Computed values

Calculations on amorphous Al84Y16 oxide with r²SCAN with HSE06's shift (remark: a learned potential made the glass) yield a calculated Tauc gap of 5.93 eV and a refractive index at 633 nm of 1.740.
With r²SCAN, we obtain for amorphous Ga71Sn29 oxide (remark: a learned potential made the glass) a static dielectric constant of 12.6.
Calculations on melt-quenched amorphous Zn–In–Sn–W–O (24.1 at.% Zn, 7 at.% In, 4.9 at.% Sn, 4.9 at.% W and 59.1 at.% O) with r²SCAN (remark: a learned potential made the glass) yield a static dielectric constant of 15.4.
With r²SCAN+rVV10, we obtain for melt-quenched amorphous Si–Al–Mg–B–O–N (26.1 at.% Si, 6.4 at.% Al, 5.6 at.% Mg, 4.7 at.% B, 22.3 at.% O and 34.9 at.% N) (remark: a learned potential made the glass) a density of 2.798 g/cm³, a Young's modulus of 166 GPa, a mean coordination of the cations of 3.99, a mean bond length of 1.772 Å and a formation energy of -1.77 eV/atom.
Calculations on a-CoHf (atomic ratio Co:Hf = 82:18) with r²SCAN (remark: a learned potential made the glass) yield a density of 10.61 g/cm³, a mean coordination of 12.5, a mean bond length of 2.621 Å and a formation energy of -0.0542 eV/atom.
With r²SCAN, we obtain for melt-quenched amorphous Al–Hf–O (33 at.% Al, 5.8 at.% Hf and 61.2 at.% O) (remark: a learned potential made the glass) a static dielectric constant of 10.7.
With r²SCAN+rVV10, we obtain for amorphous Ge16Se62Te22 (remark: a learned potential made the glass) a density of 4.616 g/cm³, a Young's modulus of 15.4 GPa, a mean coordination of 2.37, a mean bond length of 2.462 Å and a formation energy of -0.0571 eV/atom.
With r²SCAN, we obtain for melt-quenched amorphous Zr–Hf–Ba–O (23.6 at.% Zr, 6 at.% Hf, 5.6 at.% Ba and 64.8 at.% O) (remark: a learned potential made the glass) a static dielectric constant of 20.5.
Calculations on amorphous B44Ge24Ca21Si11 oxide with r²SCAN+rVV10 (remark: a learned potential made the glass) yield a density of 2.933 g/cm³, a Young's modulus of 53.3 GPa, a mean coordination of the cations of 4.09, a mean bond length of 1.817 Å and a formation energy of -2.53 eV/atom.
Calculations on melt-quenched amorphous AsSbSe (atomic ratio As:Sb:Se = 48:14:38) with r²SCAN with HSE06's shift (remark: a learned potential made the glass) yield a refractive index at 1550 nm of 3.354.
With r²SCAN+rVV10, we obtain for amorphous Si86Zr14 oxide (remark: a learned potential made the glass) a density of 2.528 g/cm³, a Young's modulus of 63.6 GPa, a mean coordination of the cations of 4.13, a mean bond length of 1.684 Å and a formation energy of -3.03 eV/atom.
With r²SCAN with HSE06's shift, we obtain for melt-quenched amorphous SiC0.349N0.977 (density 2.741 g/cm³) (remark: a learned potential made the glass; this method failed a lab check: refractive index) a refractive index at 633 nm of 2.216.
With r²SCAN, we obtain for melt-quenched amorphous InGeSe (atomic ratio In:Ge:Se = 5:38:57) (remark: a learned potential made the glass) a static dielectric constant of 16.8.
Calculations on a-ZrCoTi (atomic ratio Zr:Co:Ti = 52:27:21) with r²SCAN (remark: a learned potential made the glass) yield a density of 6.683 g/cm³, a mean coordination of 12.4, a mean bond length of 2.962 Å and a formation energy of -0.0414 eV/atom.
Calculations on melt-quenched amorphous Si–Mg–O (21.6 at.% Si, 17.6 at.% Mg and 60.8 at.% O) with r²SCAN (remark: a learned potential made the glass) yield a static dielectric constant of 6.54.
With r²SCAN with HSE06's shift, we obtain for melt-quenched amorphous Si–Ti–B–Al–O (21.4 at.% Si, 6.2 at.% Ti, 5.2 at.% B, 1.7 at.% Al and 65.5 at.% O) (remark: a learned potential made the glass) a calculated Tauc gap of 5.02 eV and a refractive index at 633 nm of 1.597.
Calculations on amorphous Si53Mg33Y14 oxynitride with 36% N with r²SCAN (remark: a learned potential made the glass) yield a formation energy of -2.349 eV/atom.
Calculations on melt-quenched amorphous AsSe (atomic ratio As:Se = 31:69) with r²SCAN (remark: a learned potential made the glass) yield a static dielectric constant of 10.6.
With r²SCAN with HSE06's shift, we obtain for melt-quenched amorphous Ti–Ta–Te–O (17.7 at.% Ti, 10.7 at.% Ta, 3.2 at.% Te and 68.5 at.% O) (remark: a learned potential made the glass) a calculated Tauc gap of 3.94 eV and a refractive index at 633 nm of 2.268.
With r²SCAN with HSE06's shift, we obtain for melt-quenched amorphous GeAsSeS (atomic ratio Ge:As:Se:S = 13:27:52:8) (remark: a learned potential made the glass; this method failed a lab check: Tauc gap, between like materials) a calculated Tauc gap of 1.66 eV.
Calculations on melt-quenched amorphous AsSbTeSe (atomic ratio As:Sb:Te:Se = 38:21:27:14) with r²SCAN with HSE06's shift (remark: a learned potential made the glass; this method failed a lab check: Tauc gap, between like materials) yield a calculated Tauc gap of 0.781 eV.
Calculations on melt-quenched amorphous SiN:H (46 at.% Si, 40 at.% N and 14 at.% H, density 2.864 g/cm³) with r²SCAN (remark: a learned potential made the glass) yield a static dielectric constant of 9.80.
Calculations on melt-quenched amorphous Zn–In–Sn–O (15 at.% Zn, 13 at.% In, 12.6 at.% Sn and 59.5 at.% O) with r²SCAN+rVV10 (remark: a learned potential made the glass) yield a density of 6.470 g/cm³, a Young's modulus of 108 GPa, a mean coordination of the cations of 5.28, a mean bond length of 2.080 Å and a formation energy of -1.71 eV/atom.
Calculations on melt-quenched amorphous GeAsTeSe (atomic ratio Ge:As:Te:Se = 46:17:24:13) with r²SCAN with HSE06's shift (remark: a learned potential made the glass) yield a refractive index at 1550 nm of 4.373.